PBE+D3(BJ) predicts that AlBiO3 [R-3] (on the lattice of TiBiO3) has a mean distance to the closest neighbouring atom of 2.019 Å and a ⟨dNN⟩ (Al site, 6-fold coordination) of 1.985 Å.
GGA-PBE gives rocksalt indium monoselenide [Fm-3m] a N(E) within ~0.2 eV of EF of 0.519 states/eV per atom, an avg. Fermi velocity vF of 8.148 10⁵ m/s and a total energy with respect to the I4/mcm structure of 7.17 meV atom⁻¹.